Simulation summary

a single Ge adatom on Ir(111) by r2SCAN+rVV10 => nearest Ir neighbor distance at the minimum-energy binding site 2.47 Å, zad − z_top(clean) at the lowest-energy site 1.91 Å, Bader charge at the most stable site 0.51 e, absolute Hirshfeld spin moment of the adatom at its most stable site 0.00 μB, ΔE(hcp − fcc) -0.015 eV
a single Cu adatom on Ru(0001) with Ir in a quarter of its top layer by r2SCAN+rVV10 (remark: the added element's arrangement is assumed) => nearest Ir neighbor distance at the minimum-energy binding site 2.47 Å, zad − z_top(clean) at the lowest-energy site 1.92 Å, Bader charge at the most stable site 0.14 e, absolute Hirshfeld spin moment of the adatom at its most stable site 0.00 μB